Simulation summary

rhombohedral Zn2Cd5Te7 [R3m, no. 160], neutral native Te interstitial, 42-atom supercell by HISS -> calculated widest gap in the density of states around E_F 1.520 eV, calculated electronic gap between occupied and empty levels 1.520 eV
Ti4Ni3Ag5Al4 [P-43m] by r2SCAN+rVV10 -> N(E) within ~0.4 eV of E_F 0.472 states/eV per atom, ΔH_mix relative to TiAg2Al (Fm-3m) and TiNi2Al (Fm-3m) 54.45 meV per atom
1T-TaS2 [P-3m1, no. 164] by LDA -> N(E) within ~0.4 eV of E_F 0.469 states/eV per atom
Cs2AgCl7 [I4/mmm], (010) surface, 11.3 Å film by PBEsol+D3(BJ) (remark: doubtful: it includes the strain energy of another functional's geometry) -> specific surface energy 0.2 J/m2
orthorhombic InZn2PN4 [Pmn21, no. 31], Zr dopant on an In site, sublattice concentration 1/4 by r2SCAN -> ΔE_sub -1.8 eV
trigonal V2FeBaAgNaO8 [P3m1, no. 156] by HSE06 -> calculated band gap E_g 2.8 eV
cubic BiPdDy [F-43m, no. 216] by r2SCAN -> N(E) within ~0.4 eV of E_F 1.478 states/eV per atom, spin polarisation in the vicinity of the Fermi level -89.07 %, maximum local spin moment 4.816 μB
tetragonal CrCu2S4 [P-42m, no. 111], isolated sheet, thickness of 2 layers by rVV10 -> cleavage energy 0.4 J/m2